Simulation summary

compound & space group & case & method & remark & result \\
\hline
TiCu$_2$Al$_3$ & P4/mmm & - & PET-OMat-S (machine-learned potential) & without LO-TO splitting & highest Γ-point phonon frequency 309 cm^-1 \\
CaAg & Cmcm & in the YAg lattice & AM05 & - & calculated band gap 0.0 eV \\
Rh$_4$Co & C2/m & - & AM05 & - & total magnetic moment per atom 0.4 μB/atom \\
Al2SbBi & P-4m2 & - & MACE-MPA-0 (machine-learned potential) & - & V/N 31 Å³/atom \\
chalcopyrite ZnSnN2 & I-42d & at 5 GPa & HSE & - & calculated band gap 1.3 eV \\
In$_3$AlP$_3$As & Amm2 & - & GGA-PBEsol & - & enthalpy of formation -0.3 eV/atom \\
CsHSe & P2$_1$/m & - & MACE-MPA-0 (machine-learned potential) & doubtful: it relaxed to a cell whose proportions differ from the given one's by over 8% & V/N 33 Å³/atom \\
Zn$_5$S$_2$Te$_3$ & R3m & - & PET-OMat-S (machine-learned potential) & - & lowest zone-center optical phonon frequency (negative if imaginary) 29.91 cm^-1 \\
Ru$_4$NiPdAl$_4$ & Amm2 & -1.5% uniaxial deformation along [001] & r²SCAN & without LO-TO splitting & highest Γ-point phonon frequency 367 cm^-1 \\
TiSe$_3$ & P2$_1$/m & - & HSE06+D3(BJ) & - & calculated smallest valence-to-conduction band gap at the same k-point 0.735 eV \\
InGaBP$_3$ & P3m1 & (0001)-plane biaxial strain: +0.5% & MN15 & - & calculated band gap 2.5 eV \\
Zr3TaC & Pm-3m & on the lattice of Ti3TaC & r²SCAN & - & calculated band gap 0.0 eV \\
Ca2Hf3O8 & C2/m & +1.5% shear strain between [100] and [010] & r²SCAN & without LO-TO splitting & highest Γ-point phonon frequency 661 cm^-1 \\
SiH$_3$Br & Cmc2$_1$ & under an applied pressure of 4 GPa & PBE0 & - & calculated smallest valence-to-conduction band gap at the same k-point 6.488 eV \\
Hf$_3$ZrCN$_3$ & Pm-3m & - & WC & - & electronic DOS in a window of about ±0.2 eV centered on the Fermi energy 0.281 states/eV per atom \\
Mn$_2$FeSn & F-43m & - & HSE & - & V/N 17 Å³/atom \\